Computed values

According to r²SCAN shifted to the HSE06 gap, Rb$_{2}$KRuO$_{4}$ in C2 has a refractive index at 589 nm for light polarized along b of 1.86, a n (λ = 589 nm, E at 7° to a) of 1.99 and a refractive index approximately perpendicular to (001) at a wavelength of 589 nm of 2.03.

At the r²SCAN+U level, NiMn(SeO$_{4}$)$_{2}$ in P-3m1 shows a B/G of 3.07, a longitudinal sound velocity of 5.63 km/s, a speed of sound (transverse waves) of 2.69 km/s, a Debye sound velocity v$_{D}$ of 3.02 km/s, a T$_{D}$ of 384 K and a minimum phonon thermal conductivity of 1.1 W/(m·K).